Calculated properties

Ba2TiCuN (P4/mmm) was studied in PBEsol, where its calculated band gap equals 0.00 eV.

Within HSE06, indium monoxide (I4/mmm) (at 8 GPa) is found to have a calculated band gap of 2.21 eV.

WMo₈ (I4/mmm) was studied in BEEF-vdW, where its calculated band gap equals 0.00 eV.

Within vdW-DF-cx, Nb₂MoRu (P4/mmm) is found to have a calculated band gap of 0.00 eV.

Within PBEsol, LiMgPtBi (F4̄3m) is found to have a calculated band gap of 0.00 eV.

Within HSE06, TiCoIrSn (I4̄m2) is found to have a calculated band gap of 0.00 eV.

Within LDA, rhombohedral bismuth telluride (R3̄m) (at 6 GPa) (remark: doubtful: the gap is so narrow that the bands may be crossed or inverted) is found to have a calculated band gap of 0.14 eV. Experiment gives Bi2Te3 (R-3m) at ambient pressure a band gap of 0.14 eV (298 K, indirect).

lutetium niobate (Cmcm) was studied in HSE06, where its calculated band gap equals 5.84 eV.

Cu₃SeS (R3) was studied in HSE06, where its calculated band gap equals 0.00 eV.

antiperovskite Ca₃SnO (Pm3̄m) (-0.75% biaxial strain in the (111) plane) was studied in PBEsol, where its calculated band gap equals 0.00 eV.

titanium monosulfide (P6₃/mmc) (-2.4% biaxial strain in the (10-10) plane) was studied in PBEsol+DMFT, where its calculated band gap equals 0.00 eV.

HfTiNbGa (P4mm) was studied in rVV10, where its calculated band gap equals 0.00 eV.

defect chalcopyrite cadmium gallium selenide (I4̄) (on the lattice of MnGa2Se4) was studied in HSE06, where its calculated band gap equals 2.42 eV. When unstrained CdGa2Se4 (defect chalcopyrite, I-4) is measured, the band gap is 2.43 eV (298 K).

Within HSE06, potassium aurate (C2/m) is found to have a calculated band gap of 3.03 eV.

InGa₃PSb₂As (Pmm2) (-2% uniaxial strain along [001]) was studied in HSE06, where its calculated band gap equals 0.55 eV.

Within HSE06, YZrSnC (P6₃mc) is found to have a calculated band gap of 0.00 eV.